Simulation summary

With PBEsol, we obtain for a neutral strontium antisite on the indium site (Sr_In) in tetragonal SrMgIn2Al in I-4m2 (supercell size: 25 atoms, reference: pure elements) a defect formation enthalpy ΔHf of 2.34 eV.

With Stillinger-Weber (force field), we obtain for trigonal Cd5HgTe6 in P31m a transverse sound velocity vt of the polycrystalline aggregate of 1.744 km s⁻¹ and a Debye temperature (elastic) of 179.3 K.

Calculations on the (1 1 0) facet of tetragonal MgPtIn in I4mm (film 14.7 angstroms in thickness) with HSE06 yield a work function Φ of 4.23 eV.

With rVV10, we obtain for monoclinic ordered GaTe0.375Se0.625 in Cm (remark: doubtful: the gap is so narrow that the bands may be inverted) an average electron effective mass of 0.10 m_e.

With PET-OMAD-S (machine-learned potential), we obtain for rhombohedral ordered Ca2NCl0.5I0.5 in R-3m a single-crystal elastic constant C44 of 36.34 GPa, a Hill-averaged Poisson ratio of 0.211, a speed of sound (longitudinal, polycrystalline) of 5.549 km s⁻¹, a transverse sound velocity vt of the polycrystalline aggregate of 3.357 km s⁻¹ and a Debye temperature (elastic) of 405.6 K.

Calculations on hexagonal Zr2TiAl3 in P6_3/mmc with PBEsol yield a single-crystal elastic constant C33 of 201.3 GPa, a single-crystal elastic constant C44 of 61.09 GPa, a Hill-averaged Poisson ratio of 0.261, a speed of sound (longitudinal, polycrystalline) of 6.502 km s⁻¹, a transverse sound velocity vt of the polycrystalline aggregate of 3.697 km s⁻¹ and a Debye temperature (elastic) of 466.7 K.

Calculations on the (10-10) facet of hexagonal La3Pt2In3 in P-62m (film 20.2 angstroms in thickness) with PBEsol yield a surface formation energy of 1.21 J m-2.

With r2SCAN+rVV10, we obtain for the neutral antimony vacancy (V_Sb) (site 2 of 5) in monoclinic ordered In0.6Al0.4Sb in Cm (supercell size: 30 atoms, reference: pure elements) (remark: doubtful: it includes the strain energy of another functional's geometry) a defect formation enthalpy ΔHf of 2.61 eV.

With PET-OMat-S (machine-learned potential), we obtain for rhombohedral ordered GeS1.5Se0.25Te0.25 in R3m a single-crystal elastic constant C44 of 20.22 GPa, a frequency of the highest optical mode at Γ in the computed cell of 316.6 cm-1, a Hill-averaged Poisson ratio of 0.286, a speed of sound (longitudinal, polycrystalline) of 4.210 km s⁻¹, a transverse sound velocity vt of the polycrystalline aggregate of 2.304 km s⁻¹ and a Debye temperature (elastic) of 274.6 K.

Calculations on IrRh4 in R-3m with PBEsol yield a bulk modulus B of 315 GPa.

With r2SCAN, we obtain for IrNi3 in P4/mmm a mean density of states in a window of roughly ±0.2 eV centred on EF of 1.239 states/eV per atom, an average Fermi velocity of 2.929 10⁵ m/s, a spin polarization P close to the Fermi level of -46.05 % and a maximum local spin moment of 0.814 μ_B.

Calculations on the (1 0 0) facet of tetragonal Sr2MnTeO6 in I4/m (film 8.4 angstroms in thickness) with HISS (remark: not the ground state) yield a total magnetic moment per atom of 0.37 μB/atom.

With LDA, we obtain for a neutral Mg-on-Pt antisite (next to 5 Mg and 4 Zr) in Mg3ZrPt2 in Pmc21 (24-atom cell) a mean density of states in a window of roughly ±0.4 eV centred on EF of 0.537 states/eV per atom.

Calculations on sulfur-site phosphorus (P_S) (site 2 of 4) in triclinic ordered In0.375Ga0.625Se0.5S0.5 in P1 (1/8 substitution) with MACE-MPA-0 (machine-learned potential) (remark: doubtful: it includes the strain energy of another functional's geometry) yield a substitution energy of 1.30 eV.

With r2SCAN, we obtain for the neutral fluorine vacancy (V_F) in cubic BaSiF6 in Fm-3m (32-atom supercell) an average outward breathing displacement of the defect's nearest neighbours of -0.066 Å and a greatest distance moved by any host atom of 0.080 Å.

With r2SCAN, we obtain for zinc-site indium (In_Zn) in tetragonal Cu2ZnGaTe4 in I-42m (1/4 substitution) a substitution energy of -0.22 eV.

With MS-PBEl, we obtain for a (110) film of MgTaPt2 (about 12 Å thick, with In for the outermost Mg) a work function Φ of 4.56 eV.

Calculations on the (0 1 0) facet of orthorhombic ScZnSn in Pnma (film 8.6 angstroms in thickness) with r2SCAN+D3(BJ)-ATM yield a surface formation energy of 1.24 J m-2.

Experiment gives AlSb (F-43m) a band gap of 1.65 eV (indirect). Calculations on AlSb in F-43m with r2SCAN0 yield a theoretical widest DOS gap near the Fermi level EF of 2.527 eV and a theoretical E_LUMO − E_HOMO of 2.527 eV.

Calculations on the (1 0 0) facet of tetragonal Hf4CN in I4_1md (film 7.5 angstroms in thickness) with r2SCAN yield a mean density of states in a window of roughly ±0.2 eV centred on EF of 0.638 states/eV per atom.

With r2SCAN, we obtain for the (100) surface of Cs2PtHgBr6 in I4/mmm (3.9 Å film) a VBM depth below vacuum of 5.59 eV.

Calculations on the (110) surface of TiPd in P4/mmm (9.9 Å film) with r2SCAN yield a mean NN distance of 2.737 Å, an extent of the slab's atomic coordinates along the surface normal of 8.023 Å and a smallest interatomic separation of 2.696 Å.

Calculations on the neutral antimony vacancy (V_Sb) in triclinic Sr2SbSnAs in P-1 (30-atom supercell) with r2SCAN yield a greatest distance moved by any host atom of 0.317 Å.

Calculations on monoclinic MgGeNb2O8 in Cm with HSE06 yield a length of lattice vector a of 12.46 Å, a b lattice parameter of 3.806 Å and a lattice constant c of 6.569 Å.

Calculations on L12 TiPd3 in Pm-3m with PBEsol+DMFT yield a largest local d moment surviving at long times in the paramagnet of 0.208 μ_B and a maximum equal-time d-shell moment of 1.603 μ_B.

Calculations on a sheet of VTeSe4 in P-1 (1 layer) with r2SCAN+rVV10 yield an EA of 5.03 eV.

When Ca2SnO4 (Pbam) is measured, the band gap is 5.05 eV. Calculations on Ca2SnO4 in Pbam with LDA yield a theoretical E_gap of 2.78 eV.

With PBEsol+D3, we obtain for the (0 0 1) facet of monoclinic Sr4O3F2 in C2/m (film 15.3 angstroms in thickness) an EA of 0.64 eV.

With rVV10, we obtain for a neutral O interstitial in Hf2Pt2S3Se5 in P3m1 (48-atom cell, from the pure elements) a defect formation enthalpy ΔHf of -1.63 eV.

Calculations on the (0 1 0) facet of monoclinic V3S4 in C2/m (film 7.9 angstroms in thickness) with PBEsol (remark: not the ground state) yield a work function Φ of 4.85 eV.

Calculations on a neutral Zr vacancy in ScZrRu2 in Fm-3m (32-atom cell) with PBEsol+DMFT yield a largest local d moment surviving at long times in the paramagnet of 0.104 μ_B and a maximum equal-time d-shell moment of 1.452 μ_B.

With HSE06, we obtain for As substituting for Te in Li8N2Te in I41md (1 in 4) a theoretical widest DOS gap near the Fermi level EF of 3.247 eV and a theoretical E_LUMO − E_HOMO of 0.000 eV.